With r2SCAN, we obtain for Cu2HgSnS4 in Pmn21 a cell length a of 7.854 Å, a lattice parameter b of 6.737 Å, a lattice constant c of 6.450 Å, a density ρ of 5.592 g/cm3, an average nearest-neighbor distance of 2.352 Å and a shortest interatomic contact of 2.299 Å. Experiment gives Cu2HgSnS4 (stannite, I-42m) a density of 5.646 g/cm³ (300 K, X-ray).

Calculations on NbRh in Pmma with PBEsol yield a cell length a of 13.60 Å, a lattice parameter b of 2.824 Å, a lattice constant c of 4.793 Å, a density ρ of 10.60 g/cm3, an average nearest-neighbor distance of 2.742 Å and a shortest interatomic contact of 2.739 Å.

Calculations on FeRh2Se4 in P-1 with r2SCAN yield a cell length a of 3.726 Å, a lattice parameter b of 6.475 Å and a lattice constant c of 6.648 Å.

With r2SCAN, we obtain for La_W in δ-tungsten mononitride (dopant: La, 25%) a cell length a of 3.010 Å, a lattice constant c of 3.018 Å, a mean dopant–neighbour distance over the 6 closest atoms of 2.447 Å and a relative change in mean atomic volume of 18.64 %.

Calculations on Cr_Zr (8-fold site) in Mn5Si3-type Zr₅Si₃ in P6₃/mcm (dopant: Cr, 5%) with r2SCAN yield a cell length a of 7.946 Å, a lattice constant c of 5.516 Å, a mean dopant–neighbour distance over the 8 closest atoms of 2.697 Å and a relative change in mean atomic volume of -2.231 %.

With r2SCAN, we obtain for CrIr₃ in Pmmn a cell length a of 4.266 Å, a lattice parameter b of 5.399 Å and a lattice constant c of 4.687 Å.

With r2SCAN, we obtain for Cl_O in Rb₃IrO₄ in I4/mmm (dopant: Cl, 6.25%) a cell length a of 6.663 Å, a lattice constant c of 7.491 Å, a d_avg (doped site to nearest atom) of 2.481 Å and a relative change in mean atomic volume of 4.731 %.

Calculations on TaTi₃C₄ in Pm3̄m with r2SCAN yield a cell length a of 4.366 Å.